[SevenNet-l3i5 (machine-learned potential)] half-Heusler NiMnSb (F-43m), (110) surface, 8.2 Å film: specific surface energy = 1.21 J m⁻²